DFT results

At the r2SCAN+rVV10 level, substitutional Fe on the Co site (FeCo) in tetragonal Co2CuSi2 (P4/mbm) (substitution level 1/12) shows a DOS near E_F (about ±0.4 eV) of 0.334 states/eV per atom.
At the PBEsol level, hexagonal MnMoP2 (P6_3/mmc) (remark: without LO-TO splitting) shows a highest-frequency Γ mode without LO–TO splitting of 417 cm-1.
According to MS-PBEl, Na2RaSnSe4 (I-42m) has a ΔH_f of -1.16 eV/atom.
According to PET-OMat-S (machine-learned potential), tetragonal ordered Ge0.5Sn0.5Se0.25Te0.75 (P4mm) has a V/N of 29.3 Å³ per atom.
At the PBEsol level, a neutral Pt vacancy (site 1 of 4) in Ca2HfPt7P3 (I-4m2) (26-atom cell) shows a DOS near E_F (about ±0.4 eV) of 0.329 states/eV per atom.
According to HSE06, a (110) slab of orthorhombic OS2Sb2 (Cmc2_1) (film thickness 11.1 Å) has a valence band maximum below the vacuum level of 6.07 eV.
At the r2SCAN+rVV10 level, a two-dimensional crystal of orthorhombic ClOV (Pmmn) (1 monolayer) shows a magnetic moment per atom of 0.67 μ_B/atom.
According to r2SCAN, a neutral Zr vacancy (VZr) (11-fold site) in trigonal Bi2SnZr6 (P31m) (supercell of 27 atoms) has an average outward relaxation of the first-neighbor shell around the defect of -0.024 Å and a maximum host-atom displacement of 0.092 Å.